Computed values

* rhombohedral BaTiO3 in R3m, As substituting for Ti (AsTi): r²SCAN Q_Bader(As), q = +1 2.75 e, Q_Bader(As), q = -1 1.81 e
* zinc blende BP, As at an interstitial site (As(i)): r²SCAN Q_Bader(As), q = +1 -0.07 e, Q_Bader(As), q = 0 -0.31 e, Q_Bader(As), q = -1 -0.25 e
* ZnSe, As at an interstitial site (As(i)): r²SCAN Q_Bader(As), q = +2 0.31 e, Q_Bader(As), q = +1 0.10 e, Q_Bader(As), q = 0 -0.27 e, Q_Bader(As), q = -1 -0.49 e
* Pb2ZrTiO6 in R3m, As substituting for Pb (AsPb), at the 3a Wyckoff position with 9 O nearest neighbours, average distance 2.77 Å: r²SCAN Q_Bader(As), q = +3 2.42 e, Q_Bader(As), q = +1 1.80 e
* InSb, As substituting for In (AsIn): r2SCAN+rVV10 Q_Bader(As), q = +2 -0.29 e, Q_Bader(As), q = +1 -0.20 e, Q_Bader(As), q = 0 -0.13 e
* ZnO, As substituting for O (AsO): r²SCAN Q_Bader(As), q = +3 0.83 e, Q_Bader(As), q = +1 -0.40 e, Q_Bader(As), q = 0 -0.67 e, Q_Bader(As), q = -1 -0.92 e
* InAl7N8 in Cm, As at an interstitial site (As(i)), alloy with ordered site occupancies: r²SCAN Q_Bader(As), q = +3 1.13 e, Q_Bader(As), q = +1 -0.08 e, Q_Bader(As), q = 0 -0.47 e, Q_Bader(As), q = -1 -1.01 e
* cubic Sc2O3 in Ia-3, As at an interstitial site (As(i)): r²SCAN (remark: the guest may have taken a host atom's site) Q_Bader(As), q = -3 -1.49 e